At the r²SCAN level, SrBiO2F (P21/m) shows a ΔE_f of -2.53 eV/atom.
According to r²SCAN, Sr2Pd3Si2 (C2/m) has a bare Drude plasma energy of 3.26 eV, a minimum Drude plasma frequency over polarization directions of 0.85 eV, a lowest plasmon energy of 12.67 eV, a Q_LSP (−ε′/ε″) at 633 nm of 0.14, an α_s (opaque sample) of 47 % and a visible transmittance T_vis at a film thickness of 10 nm of 41 %.
At the r²SCAN level, Pt9Ca3GeB2 (#164) shows a Ca 3d contribution to N(E_F) in states per eV per Ca atom of 0.15, a Pt 5d contribution to N(E_F) in states per eV per Pt atom of 0.18, a Ge 4s contribution to N(E_F) in states per eV per Ge atom of 0.023, a Ge 4p contribution to N(E_F) in states per eV per Ge atom of 0.20 and a B 2p contribution to N(E_F) in states per eV per B atom of 0.26.
At the r²SCAN level, WHfNa2O6 (#148) shows a V_zz(Na) of 0.93 ×10²¹ V/m², an asymmetry parameter η of the Na EFG tensor of 0.00, an abs(C_Q) for Na of 2.34 MHz, a highest Na NQR frequency of 1.17 MHz, a V_zz(Hf) of 2.92 ×10²¹ V/m² and an asymmetry parameter η of the Hf EFG tensor of 0.00.